First-principles data

When LiBGeO4 in I-4, No. 82 is calculated with DFT (PBE), the formation energy is -2.11 eV/atom.

We ran DFT (PBEsol) on RhCu2 in I4/mmm, No. 139 and found that its formation energy is 0.08 eV/atom.

When Ba2CaTi3O9 in P4/mmm is calculated with DFT (PBE), the formation energy is -3.09 eV/atom.

We ran DFT (PBE) on IrC in Pnma (remark: doubtful: it includes the strain energy of another functional's geometry) and found that its formation energy is 0.73 eV/atom.

We ran DFT (PBEsol) on ZnSn2GeO4 in Cm, No. 8 (remark: doubtful: it includes the strain energy of another functional's geometry) and found that its formation energy is -1.18 eV/atom.

We ran PBE+D3(BJ) on Sc4Se3Te3 in P2/m, No. 10 and found that its formation energy is -1.42 eV/atom.

We ran PET-OMat-S (machine-learned potential) on Cs3NbAl2B3 in P-62m and found that its formation energy is 0.73 eV/atom.

When InSbTe3 in R3m, No. 160 is calculated with rVV10 (remark: doubtful: it includes the strain energy of another functional's geometry), the formation energy is -0.15 eV/atom.

When CdHgZnS3 in Cm, No. 8 is calculated with DFT (PBE), the formation energy is -0.51 eV/atom.

When MoSiC2 in R3m, No. 160 is calculated with DFT (PBE), the formation energy is 0.25 eV/atom.

When Co3Pd in Pmm2, No. 25 is calculated with DFT (r2SCAN) (remark: doubtful: it includes the strain energy of another functional's geometry), the formation energy is 0.08 eV/atom.

We ran PET-MAD-S 1.6 (machine-learned potential) on InBSb2 in P3m1 and found that its formation energy is 0.34 eV/atom.

We ran SevenNet-0 (machine-learned potential) on Co2Pt2PdNi in C2/m, No. 12 and found that its formation energy is -0.05 eV/atom.

We ran DFT-LDA on PbMgSe2 in Cm, No. 8 and found that its formation energy is -0.68 eV/atom.

When NbRe2 in P-3m1, No. 164 is calculated with PBEsol+SOC (remark: doubtful: it includes the strain energy of another functional's geometry), the formation energy is 0.13 eV/atom.

We ran SevenNet-0 (machine-learned potential) on KInCu2O4 in Amm2, No. 38 and found that its formation energy is -0.85 eV/atom.

When Ag2AsO3F in C2/c, No. 15 is calculated with SevenNet-0 (machine-learned potential), the formation energy is -0.91 eV/atom.

When CuPt-ordered In2PAs is calculated with PBE+D3 (remark: doubtful: it includes the strain energy of another functional's geometry), the formation energy is -0.23 eV/atom.

When wurtzite CdTe in P63mc is calculated with DFT (PBE), the formation energy is -0.46 eV/atom. Experiment gives CdTe (F-43m) a formation enthalpy of -92.5 kJ/mol (single crystal, 298 K).

When AlPS4 in I222, No. 23 is calculated with DFT-LDA (remark: doubtful: it relaxed to a cell whose proportions differ from the given one's by over 8%), the formation energy is -0.65 eV/atom.

When TaWAl2N4 in P3m1 is calculated with DFT (PBEsol), the formation energy is -0.85 eV/atom.

We ran PET-MAD-S 1.6 (machine-learned potential) on Mg5Cd3S8 in P222, No. 16 and found that its formation energy is -1.36 eV/atom.

When LiTi3S6 in P-3m1, No. 164 is calculated with DFT-LDA (remark: doubtful: it includes the strain energy of another functional's geometry), the formation energy is -1.65 eV/atom.

When PtNi3Ge2Si2 in Pm, No. 6 is calculated with SevenNet-0 (machine-learned potential), the formation energy is -0.46 eV/atom.